DFT results

Crystal	Space group	System	Functional	Remark	Result
Ru₃Ni	Pmmm	(1 1 0) face, 4.3 Å thick	DFT-PBE	-	density of states within about 0.2 eV of the Fermi level 1.221 states/eV per atom
TiMoC	P3m1	(112̄0) face, 4.5 Å thick	DFT (LDA)	-	density of states within about 0.2 eV of the Fermi level 0.882 states/eV per atom
SbVN₂Cl₂	R3m	two-dimensional crystal, layer number N = 1	PBE+D3(BJ)	-	density of states within about 0.2 eV of the Fermi level 0.409 states/eV per atom; spin polarisation near the Fermi level 21.97 %; largest spin moment on one atom 0.408 μB
NiCu₂	C2/m	(1 0 0) face, 15.2 Å thick	DFT-PBE	-	density of states within about 0.2 eV of the Fermi level 0.860 states/eV per atom
TaNbRu2	P4/mmm	(110) surface, 4.3 Å film	DFT (r2SCAN)	-	density of states within about 0.2 eV of the Fermi level 0.906 states/eV per atom
MoSi2-type Ti₂Zn	-	(0 0 1) face, 5.4 Å thick	DFT-PBE	-	density of states within about 0.2 eV of the Fermi level 2.586 states/eV per atom
WSiC₂	P3m1	(112̄0) face, 9.3 Å thick	DFT (LDA)	-	density of states within about 0.2 eV of the Fermi level 0.347 states/eV per atom
half-Heusler MgPtSb	-	(1 1 0) face, 9.0 Å thick	DFT-PBEsol	-	density of states within about 0.2 eV of the Fermi level 0.514 states/eV per atom
NiPt	R3̄m	(112̄0) face, 8.0 Å thick	DFT-PBEsol	-	density of states within about 0.2 eV of the Fermi level 1.685 states/eV per atom; spin polarisation near the Fermi level -57.54 %; largest spin moment on one atom 0.896 μB
Ti₃SnS₈	P3̄m1	two-dimensional crystal, layer number N = 1	PBE+rVV10L	doubtful	density of states within about 0.2 eV of the Fermi level 0.077 states/eV per atom
rock-salt YSb	-	(0 0 1) face, 9.3 Å thick	revPBE	-	density of states within about 0.2 eV of the Fermi level 0.117 states/eV per atom
gamma-MoC	-	(112̄0) face, 5.8 Å thick	DFT-PBE	-	density of states within about 0.2 eV of the Fermi level 0.552 states/eV per atom